DFT results

formula & symmetry & method & main EELS peak energy (TDDFT) [eV] \\
\hline
Rh2Ir & Pnma & time-dependent r2SCAN & 34.0 \\